{"formula": "reaction Ir(CH2CHCHCH2)Cp(g) + 1/2 H2(g) → Ir(s) + CpH(g) + CH2CHCHCH2(g)", "xc": "r²SCAN+rVV10//rev-vdW-DF2", "remark": "this method missed its lab check, putting depositions too far uphill", "E_elec(products) − E_elec(reactants) [eV]": -0.54, "reaction Gibbs energy at 200 °C with all gaseous species at partial pressures of 1 bar [eV]": -1.09, "reaction Gibbs energy at 300 °C with all gaseous species at partial pressures of 1 bar [eV]": -1.21, "reaction Gibbs energy at 400 °C with all gaseous species at partial pressures of 1 bar [eV]": -1.33}
{"formula": "reaction Mo(CH2CHCH2)Cp(CO)2(g) + 6 O3(g) → Mo(s) + 10 CO2(g) + 5 H2(g)", "xc": "optB88-vdW//rev-vdW-DF2", "remark": "this method missed its lab check, putting depositions too far uphill", "E_elec(products) − E_elec(reactants) [eV]": -44.61, "reaction Gibbs energy at 200 °C with all gaseous species at partial pressures of 1 bar [eV]": -49.88, "reaction Gibbs energy at 300 °C with all gaseous species at partial pressures of 1 bar [eV]": -50.86, "reaction Gibbs energy at 400 °C with all gaseous species at partial pressures of 1 bar [eV]": -51.84}
{"formula": "reaction Ru(tmm)(CO)3(g) + 2 N2H4(g) → Ru(s) + 4 HCN(g) + 3 CO(g) + 5 H2(g)", "case": "tmm: trimethylenemethane", "xc": "rev-vdW-DF2", "remark": "this method missed its lab check, putting depositions too far uphill", "E_elec(products) − E_elec(reactants) [eV]": 7.03, "reaction Gibbs energy at 200 °C with all gaseous species at partial pressures of 1 bar [eV]": -0.49, "reaction Gibbs energy at 300 °C with all gaseous species at partial pressures of 1 bar [eV]": -1.74, "reaction Gibbs energy at 400 °C with all gaseous species at partial pressures of 1 bar [eV]": -3.01}
{"formula": "rhodium deposition via RhH(CO)4(g) + 2 O2(g) → Rh(s) + 4 CO2(g) + 1/2 H2(g)", "xc": "r²SCAN+rVV10//rev-vdW-DF2", "remark": "this method missed its lab check, putting depositions too far uphill", "E_elec(products) − E_elec(reactants) [eV]": -10.47, "reaction Gibbs energy at 200 °C with all gaseous species at partial pressures of 1 bar [eV]": -10.81, "reaction Gibbs energy at 300 °C with all gaseous species at partial pressures of 1 bar [eV]": -10.90, "reaction Gibbs energy at 400 °C with all gaseous species at partial pressures of 1 bar [eV]": -10.99}
{"formula": "the reaction RhCl(PF3)2(g) + 2 Al(CH3)3(g) → RhAl(s) + Al(CH3)2Cl(g) + 2 PF3(g) + 4 CH3(g)", "xc": "rev-vdW-DF2", "remark": "this method missed its lab check, putting depositions too far uphill", "E_elec(products) − E_elec(reactants) [eV]": 3.71, "reaction Gibbs energy at 200 °C with all gaseous species at partial pressures of 1 bar [eV]": 0.69, "reaction Gibbs energy at 300 °C with all gaseous species at partial pressures of 1 bar [eV]": 0.15, "reaction Gibbs energy at 400 °C with all gaseous species at partial pressures of 1 bar [eV]": -0.37}
{"formula": "the reaction Ni(CH2CHCH2)2(g) + 2 SiH3N(CH3)2(g) → NiSi2(s) + 2 CH3CHCH2(g) + 2 CH3NCH2(g) + 3 H2(g)", "xc": "RPBE//rev-vdW-DF2", "remark": "this method missed its lab check, putting depositions too far uphill", "E_elec(products) − E_elec(reactants) [eV]": -0.26, "reaction Gibbs energy at 200 °C with all gaseous species at partial pressures of 1 bar [eV]": -3.07, "reaction Gibbs energy at 300 °C with all gaseous species at partial pressures of 1 bar [eV]": -3.59, "reaction Gibbs energy at 400 °C with all gaseous species at partial pressures of 1 bar [eV]": -4.12}